Computed values

With rSCAN, we obtain for BaHBrCl (Pm) (remark: doubtful) a direction-averaged hole mass mh (harmonic mean) of 1.118 mₑ.

Calculations on a neutral Nb vacancy (site 2 of 3) in Nb5Ge (Cmmm) (24-atom cell) with r2SCAN yield a density of states N(E) averaged over approximately EF ± 0.4 eV of 0.876 states/eV per atom.

Calculations on Se on the O site in SrCu2O4 (I41/a) (sublattice concentration 1/16) with r2SCAN yield an energy of substitution of 2.89 eV.

With PBEsol, we obtain for FeCo4Al3 (P4/mmm) a lowest zone-center optical phonon frequency (negative if imaginary) of 126.0 cm⁻¹.

With PBEsol, we obtain for a neutral Se antisite on the Sc site (site 1 of 2) in Sc6Sb3AsSe2 (C2/m) (36-atom supercell, elemental reference states) a formation enthalpy of 3.29 eV.

With r²SCAN+D3(BJ)-ATM, we obtain for AgBi2SbTe4 (I4/mmm) an enthalpy of formation of -0.07 eV per atom.

With r2SCAN, we obtain for ErAu4 (I4/m) an enthalpy of formation of -0.69 eV per atom.

Calculations on TiVRhGa (F-43m) with PBEsol yield a lowest zone-center optical phonon frequency (negative if imaginary) of 197.3 cm⁻¹.

Calculations on Sr4BiTe3 (Pm-3m) with r2SCAN yield a cell parameter a of 6.736 angstrom.

With HSE06, we obtain for a Pd6Cu2Ge(001) slab (C2/m) (15.4 Å slab) an electron work function of 4.45 eV.

Calculations on Pb on the La site (site 2 of 2) in NaLa2NbO6 (R3) (sublattice concentration 1/6) with PBEsol yield a cell parameter a of 5.828 angstrom, a lattice constant c of 14.33 angstrom, an average bond length at the dopant site (6 nearest neighbors) of 2.389 angstrom and a relative variation of the volume per atom of 0.124 %.

With PBEsol, we obtain for Sc on the Y site in YPtP (P-6m2) (sublattice concentration 1/12) an energy of substitution of 0.58 eV.

With PET-OMAD-S+D3(BJ) (machine-learned potential), we obtain for a sheet of BiSbTe3 (P21/m) (1 layer) an energy of cleavage of 0.75 J/m².

With r2SCAN, we obtain for a neutral Si vacancy (next to 1 C) in GeSi6C (Amm2) (supercell of 64 atoms) a density of states N(E) averaged over approximately EF ± 0.4 eV of 0.124 states/eV per atom.

With r2SCAN, we obtain for KFeGaH6 (C2) an electron effective mass m* of 1.29 mₑ.

With r²SCAN+rVV10, we obtain for a neutral Se vacancy (site 2 of 4) in Zn2SSe (Cm) (32-atom cell, from the pure elements) (remark: doubtful: it includes the strain energy of another functional's geometry) a formation enthalpy of 4.00 eV.

With r2SCAN, we obtain for a FrCuO(100) slab (Cmcm) (12.2 Å slab) an IP of 2.14 eV.

Experiment gives bulk AgInSe2 (I-42d) a band gap of 1.18 eV. With HSE06, we obtain for an AgInSe2(100) slab (Pna21) (14.6 Å slab) a calculated bandgap energy of 1.48 eV.

With OFR2, we obtain for Ba2OsRhO6 (R-3) a net magnetic moment μ of 0.29 μB per atom.

Calculations on Ti4CoNi3Si4 (Pm) with OFR2 (remark: doubtful: it includes the strain energy of another functional's geometry) yield an enthalpy of mixing ΔH_mix from the Pnma end members TiCoSi and TiNiSi of 4.470 meV/atom.

Calculations on the (11-20) surface of AgInTe2 (P3m1) (6.8 Å film) with PBEsol yield an IP of 5.14 eV.

Calculations on a substitutional Cd impurity in fcc Cu (sublattice concentration 1/27) with N12 (remark: doubtful) yield an energy of substitution of 0.38 eV.

With r2SCAN, we obtain for a CdGePAs(010) slab (Cc) (8.2 Å slab) a surface energy per unit area of 0.65 J/m².

Calculations on a SrMg2InSn(100) slab (I4mm) (7.0 Å slab) with r2SCAN yield a density of states N(E) averaged over approximately EF ± 0.2 eV of 0.454 states/eV per atom.

Calculations on the (110) surface of HfNbMn2 (Fm-3m) (8.7 Å film) with PBEsol yield an electron work function of 4.46 eV.

With revM11, we obtain for BaAu2O2 (I41/amd) a calculated largest gap near EF of 7.195 eV and a calculated E_gap (HOMO-LUMO) of 7.195 eV.

With r²SCAN+rVV10, we obtain for Ge on the Sn site in romarchite (SnO) (sublattice concentration 1/16) a cell parameter a of 3.778 angstrom, a lattice constant c of 4.749 angstrom, an average bond length at the dopant site (4 nearest neighbors) of 2.069 angstrom and a relative variation of the volume per atom of -1.108 %.

Measurements on BiBr3 (P21/c) find a formation enthalpy of -276.1 kJ/mol (298 K). With rVV10, we obtain for BiBr3 (R-3) an enthalpy of formation of -1.02 eV per atom.

With HSE06+D3(BJ), we obtain for a neutral In vacancy in InGa3Se4 (Pmm2) (supercell of 32 atoms) a calculated largest gap near EF of 1.085 eV and a calculated E_gap (HOMO-LUMO) of 0.000 eV.

With HISS, we obtain for a CoPt5(10-10) slab (P-62m) (12.3 Å slab) a net magnetic moment μ of 0.83 μB per atom.

Calculations on Ga on the Al site (next to 3 Ag, 5 Al and 5 Cu) in AgCu2Al5 (Cm) (sublattice concentration 1/15) with BEEF-vdW (remark: doubtful: it includes the strain energy of another functional's geometry) yield an energy of substitution of 0.22 eV.

With PBEsol, we obtain for CaZnAl (C2/m) a density of states N(E) averaged over approximately EF ± 0.4 eV of 0.479 states/eV per atom.